Simulation summary

* TiMoN2 in P3m1, no. 156, -1.2% (0001) biaxial strain: PBE calculated band gap 0.00 eV
* tricalcium diphosphide in P-3m1, no. 164, under uniaxial strain of -2% in the [11-20] direction: PBE0 calculated band gap 2.55 eV
* YAlO3 in R-3, at 4 GPa: PBEsol calculated band gap 4.79 eV
* InAlO3 in R3, no. 146, +0.75% (0001) biaxial strain: HSE06@PBE calculated band gap 3.93 eV
* CdGe2Br6 in P-3m1: HSE06 calculated band gap 3.00 eV
* VMoSeTe3, 2D sheet: WC calculated band gap 0.00 eV
* wurtzite ZnS in P63mc, +2% biaxial strain in the (0001) plane: PW91 calculated band gap 2.04 eV; vs lab value: unstrained ZnS (2H, P63mc): band gap 3.91 eV (2 K, gap at Gamma)
* MgZnO2 in R3m, -3% biaxial strain in the (0001) plane: HSE06@PBE calculated band gap 3.40 eV; vs lab value: Mg0.5Zn0.5O (alloy): band gap 4.5 eV (film, metastable solid solution)
* ordered In0.25Ga0.75S in P3m1, no. 156: LDA calculated band gap 1.06 eV
* Na3ClI2 in P-3m1, no. 164: GW (G0W0 from LDA) calculated band gap 5.22 eV
* AuBiS2 in P3m1, no. 156: HSE06 calculated band gap 0.00 eV
* SrCaSn2O6 in Fm-3m, no. 225, at 5 gigapascals: PBE+D3 calculated band gap 1.21 eV
* Cr2Tl in I4/mmm, no. 139, +3% (001) biaxial strain, out-of-plane dimension fixed: PBEsol calculated band gap 0.00 eV
* ZrSnS4, 2D sheet, in-plane strain: -0.5%, biaxial: PBEsol (remark: doubtful: the gap is so narrow that the bands may be crossed or inverted) calculated band gap 0.11 eV
* Hf3SnO8 in P4/mmm, no. 123: r2SCAN calculated band gap 2.33 eV
* ScGaN2 in P3m1: LDA calculated band gap 2.41 eV